We ran WC on a (11-20)-oriented surface of CuIn4Pt2 (space group R-3m) (10.7 Å film) (remark: doubtful: it includes the strain energy of another functional's geometry) and found that its surface energy γ is 1.0 J/m^2.